First-principles data

CeYAl₂O₆ (space group Imm2)
functional: r2SCAN+U
magnetic polarization J: 0.11 T

Fr₂AmF₇ (space group C2/c)
functional: DFT-r2SCAN
atomic volume: 18.8 A^3/atom

TiMn₂P₁₂ (space group C2/c)
functional: DFT-r2SCAN
electron occupation of the 3d subshell per titanium atom: 2.9
Ti 3d-band center vs. EF (occupied states): -2.10 eV
electron occupation of the 3d subshell per manganese atom: 6.1
Mn 3d-band center vs. EF (occupied states): -1.93 eV
electron occupation of the 3p subshell per phosphorus atom: 3.4
P 3p-band center vs. EF (occupied states): -4.68 eV

SrPdGaGe₂ (space group I-4m2)
functional: DFT-r2SCAN
electron occupation of the 4s subshell per germanium atom: 1.4
Ge 4s-band center vs. EF (occupied states): -9.06 eV
electron occupation of the 4p subshell per germanium atom: 3.1
Ge 4p-band center vs. EF (occupied states): -3.38 eV

Zr2RuB6 (space group Pbam)
functional: DFT-r2SCAN
Bader volume averaged over Zr sites: 11.7 Å³
Bader volume averaged over Ru sites: 13.6 Å³
Bader volume averaged over B sites: 8.4 Å³

CsV₂SbO₈ (space group P2₁/c)
functional: DFT-r2SCAN
energy above the convex hull: 8 meV atom⁻¹
cohesive energy (E_coh): 5.20 eV per atom
theoretical density: 4.08 g/cm³
energy of formation including the spin-orbit interaction: -2.260 eV per atom

Ba₂Cu₃O₆ (space group Fmmm)
functional: DFT-HSE06
largest sphere-integrated Cu moment magnitude: 0.41 μ_B

HfZr₃Ge₂ (space group Fmm2)
functional: DFT-r2SCAN
Hf 5d contribution to N(EF) in states per eV per Hf atom: 0.58
Zr 4d contribution to N(EF) in states per eV per Zr atom: 0.57
Ge 4s contribution to N(EF) in states per eV per Ge atom: 0.010
Ge 4p contribution to N(EF) in states per eV per Ge atom: 0.099

Cs2NaCrH6 (space group P-3m1)
functional: DFT-r2SCAN
K/G: 1.59
P-wave velocity VP: 2.69 km/s
transverse sound velocity: 1.57 km/s
average elastic wave velocity vm: 1.75 km/s
Debye temperature (ΘD): 193 K
minimum lattice thermal conductivity κ_min: 0.45 W m⁻¹ K⁻¹

C6H6AgLiN4 (space group P21/c)
functional: r2SCAN+rVV10
electron occupation of the 4d subshell per silver atom: 9.7
occupied Ag 4d band center relative to the valence band maximum: -2.61 eV
electron occupation of the 2p subshell per carbon atom: 2.7
occupied C 2p band center relative to the valence band maximum: -4.70 eV
electron occupation of the 2p subshell per nitrogen atom: 3.6
occupied N 2p band center relative to the valence band maximum: -3.36 eV

L12 Ni3Ge (space group Pm-3m)
functional: DFT-r2SCAN
abs. cross section per particle volume (small sphere in water, 400–700 nm): 17 μm²/μm³
abs. cross section per particle volume (small sphere in water, 700–1350 nm): 2.1 μm²/μm³

NdIrSi (space group P2₁3)
functional: DFT-r2SCAN
atomic volume: 21.2 A^3/atom

TiRh₄Zn₂Si (space group P4/mmm)
functional: DFT-r2SCAN
reflectance trough wavelength: 700 nm
R at the reflectance dip: 48 %

Hf3Sn2S8 (space group C2/m)
functional: DFT-r2SCAN
K/G: 1.49
P-wave velocity VP: 3.23 km/s
transverse sound velocity: 1.92 km/s
average elastic wave velocity vm: 2.12 km/s
Debye temperature (ΘD): 217 K
minimum lattice thermal conductivity κ_min: 0.46 W m⁻¹ K⁻¹

Zn3GaCr8S16 (space group R3m)
functional: DFT-HSE06
calculated bandgap: 0.00 eV

ZrMoSi (space group I4/mmm)
functional: DFT-r2SCAN
abs. cross section per particle volume (small sphere in water, 400–700 nm): 13 μm²/μm³
abs. cross section per particle volume (small sphere in water, 700–1350 nm): 4.1 μm²/μm³

LaAuZn₁₁ (space group C2/m)
functional: DFT-r2SCAN
hyperbolic bandwidth: 0.00 eV
mean imaginary part of the interband dielectric function from 800 to 2500 nm: 54

Ca₅NbN₅ (space group Pbcm)
functional: DFT-r2SCAN
energy above the convex hull: 0.0 meV atom⁻¹
cohesive energy (E_coh): 4.98 eV per atom
theoretical density: 3.38 g/cm³

SrNi₂Fe₂O₇ (space group I4/mmm)
functional: r2SCAN+U
Ni quadrupolar coupling magnitude: 8.17 MHz
highest nuclear quadrupole resonance frequency of nickel: 4.32 MHz
Fe-site Vzz: -2.60 ×10²¹ V/m²
Fe quadrupolar asymmetry parameter ηQ: 0.81

CsMnI₂Cl (space group P4/mmm)
functional: r2SCAN+U+rVV10
Mn quadrupolar coupling magnitude: 23.2 MHz
highest nuclear quadrupole resonance frequency of manganese: 6.96 MHz
I-site Vzz: 31.9 ×10²¹ V/m²
I quadrupolar asymmetry parameter ηQ: 0.18
I quadrupolar coupling magnitude: 531 MHz
highest nuclear quadrupole resonance frequency of iodine: 158 MHz

Ca₃Ni₈Zn (space group R3m)
functional: DFT-r2SCAN
magnetic moment: 0.16 μB/atom

C22H18O8 (space group P-1)
functional: r2SCAN+rVV10
average partial charge on carbon by Bader partitioning: 0.23 e
average partial charge on hydrogen by Bader partitioning: 0.27 e
average partial charge on oxygen by Bader partitioning: -1.23 e

Ti3Mo (space group Fm-3m)
functional: DFT-r2SCAN
L* value: 77
redness (a*): -1
color parameter b*: 3
colour coordinate C* (CIELAB): 3

AcSBr (space group P2₁/c)
functional: r2SCAN+rVV10
mh* (∥ c): 0.45 m_0
effective hole mass parallel to b: 4.5 m_0
hole effective mass perpendicular to the bc plane: 17 m_0